{"formula": "WS3", "sg": "P-421m", "xc": "r2SCAN+rVV10", "remark": "doubtful: it includes the strain energy of another functional's geometry", "structural energy difference relative to the P4/nmm form [meV atom⁻¹]": -149.8}